DFT results

* tetragonal In<sub>3</sub>P<sub>2</sub>As [#115]: PET-OMat-S (machine-learned potential) bulk modulus B 54 GPa
* orthorhombic In<sub>5</sub>As<sub>2</sub>PSO<sub>2</sub> [#25]: r2SCAN density 4.788 g/cm3, average distance from each atom to its closest neighbor 2.307 Å, lattice parameter along the a axis 3.944 Å, lattice parameter b 12.50 Å, unit-cell edge length c 5.761 Å, mean bond length at the As site for 4-fold coordination 2.602 Å